Calculated properties

Ag₂TcF₈ (No. 12) by r2SCAN → quadratic spin-wave dispersion coefficient 557 meV Å², A_ex 1.5 pJ/m
wurtzite-derived Mg₂PN₃, Sc_Mg defect by r2SCAN with HSE06 band edges → unpaired electron number in the q = -2 state 1
Ba₂TmNbO₆ (No. 225), Mg_Tm defect by r2SCAN with HSE06 band edges (remark: further charges may be stable) → spectral width of the emission at T = 300 K (e⁻ capture, initial q = 0) 0.67 eV
PrBO₃ (No. 62), Ge_B defect, in the growth regime where the defect forms most readily by r2SCAN with HSE06 band edges (remark: further charges may be stable) → formation energy at the VBM for charge state +1 -0.70 eV
1L Bi₂Se₃ contacted by Ti₃C₂Cl₂ by r2SCAN+rVV10 with HSE06 band edges (remark: this method failed a lab check: a barrier's change between two contacts, against spectra) → φ_Bn -0.731 eV
BaSrAs (No. 216) by r2SCAN+rVV10 → net magnetic moment μ 0.0 μ_B/atom
Na₂PdC₂ (No. 164) by HSE06+SOC → S_a (undoped, 900 K) -545 μV/K, thermoelectric power of the undoped crystal parallel to the c axis at 900 K -561 μV/K
HfZr₂RhAu₂Al₃ (No. 38) by r2SCAN → EFG V_zz (Au) -11.9 ×10²¹ V/m², asymmetry parameter of the electric field gradient at Au 0.24
RbNaPdAs (No. 11) by r2SCAN+rVV10 → distance between the nearest palladium and arsenic atoms 2.43 angstrom, distance between the nearest sodium and arsenic atoms 3.00 angstrom, distance between the nearest rubidium and palladium atoms 3.35 angstrom
Fe2Pt (Pnma) by r2SCAN → EFG V_zz (Pt) 1.37 ×10²¹ V/m², asymmetry parameter of the electric field gradient at Pt 0.39
LaCo₃SiB (No. 191) by r2SCAN+SOC → orbital moment per Co atom (M ∥ a) 0.009 μB
Ca₂Au₂In (No. 71), 197Au Mössbauer effect by r2SCAN → quadrupole splitting (QS) at the Au site 2.72 mm/s, EFG V_zz (Au) 25.0 ×10²¹ V/m², asymmetry parameter of the electric field gradient at Au 0.38
Ac2MnIrO8 (P-1) by r2SCAN+U shifted to the HSE06 gap → direct-transition absorption coefficient α(589 nm) 18 per μm
La5Zn (C2/m) by r2SCAN → EFG V_zz (Zn) -1.09 ×10²¹ V/m², asymmetry parameter of the electric field gradient at Zn 0.07, magnitude of C_Q(Zn) 3.22 MHz, frequency of the uppermost Zn NQR line 0.964 MHz
Fe4Zn3 (I4/mmm) by r2SCAN+SOC → MAE/V 1.06 MJ/m³, magnetic anisotropy ΔE 0.15 meV per magnetic atom
IrBi₂ (No. 58), 193Ir Mössbauer effect by r2SCAN+rVV10 → quadrupole splitting (QS) at the Ir site 2.81 mm/s, EFG V_zz (Ir) 17.8 ×10²¹ V/m², asymmetry parameter of the electric field gradient at Ir 0.37
Zn₂GeSiN₄ (No. 4) by r2SCAN → largest component of the Pockels tensor 0.27 pm/V, largest EO figure of merit n³r 3.20 pm/V, largest electro-optic n³r normalised to the permittivity along the field 0.34 pm/V
EuScGe (I4/mmm) by r2SCAN+U → T_N 125 K, mean-field ordering temperature 138 K, Curie–Weiss θ -5.1 K, width of the magnon spectrum 12 meV, fastest spin-wave speed 5.0 km/s
Fe₅IrPt₄ (No. 47), 193Ir Mössbauer effect by r2SCAN → quadrupole splitting (QS) at the Ir site -1.15 mm/s, EFG V_zz (Ir) -6.92 ×10²¹ V/m², asymmetry parameter of the electric field gradient at Ir 0.68
V₂Ir₃Pt (No. 65) by r2SCAN+SOC → MAE/V 2.41 MJ/m³, magnetic anisotropy ΔE 0.63 meV per magnetic atom, anisotropy field 29 T, hardness parameter κ 8.42, theoretical (BH)_max 9 kJ/m³
zinc-blende GeSi, Na_Si defect by r2SCAN with HSE06 band edges → unpaired electron number in the q = -3 state 0.00
EuGe (Cmcm) by r2SCAN+U → Curie–Weiss θ 83 K
IrZnB (No. 11) by r2SCAN → EFG V_zz (Ir) -22.9 ×10²¹ V/m², asymmetry parameter of the electric field gradient at Ir 0.79, magnitude of C_Q(Ir) 452 MHz, frequency of the uppermost Ir NQR line 249 MHz
Y2MnTe4 (Fd-3m) by r2SCAN+SOC → orbital magnetic moment of manganese with spins along [1 −1 0] 0.022 μB, orbital magnetic moment of manganese with spins along [110] 0.022 μB